| Crystal | Space group | Method | Elastic stiffness constant C11 [GPa] | Elastic stiffness constant C12 [GPa] | Elastic stiffness constant C13 [GPa] | Elastic stiffness constant C22 [GPa] | Elastic stiffness constant C23 [GPa] | Elastic stiffness constant C33 [GPa] |
|---|---|---|---|---|---|---|---|---|
| LaMoO4F | C2/m, monoclinic | r²SCAN | 95.0 | 29.4 | 61.2 | 133 | 26.7 | 112 |